DFT results

In2Ba [Imma, #74], compare: elements by RPBE => volume in RPBE 35.00 Å³ per atom, formation energy in RPBE -0.473 eV per atom